First-principles data

amorphous In-Ga-Zn oxide (In:Ga:Zn = 1:1:2), Zn atom (bonded to 4 O; 2.83 Å from the defect) at interstitial H (charge +1; as a hydroxyl; nearest metals Ga at 2.4 Å, Zn at 2.5 Å, Ga at 2.7 Å, Zn at 2.8 Å and In at 2.9 Å) by r2SCAN meta-GGA (remark: such values missed their lab check; a learned potential made the glass) => ⁶⁷Zn NMR quadrupolar coupling parameter C_Q 5.4 MHz, electric field gradient asymmetry parameter 0.15
amorphous InZnO_x (In/Zn = 1/3), Zn atom (bonded to 4 O and 1 H; to 4 O without the defect; 1.71 Å from the defect) at an O vacancy with one H 2.1 Å away (charge -1; as H on metal; the missing O was bonded to 2 In and 2 Zn; the metals nearest to the vacant site are Zn at 1.7 Å, In at 2.0 Å, Zn at 2.3 Å, In at 2.6 Å and Zn at 2.6 Å) by r2SCAN meta-GGA (remark: such values missed their lab check; a learned potential made the glass; it may ionize in a larger cell; metals trap two of the electrons, and in HSE06 such forms are almost never as stable as charge +1) => ⁶⁷Zn NMR quadrupolar coupling parameter C_Q 25.6 MHz, electric field gradient asymmetry parameter 0.32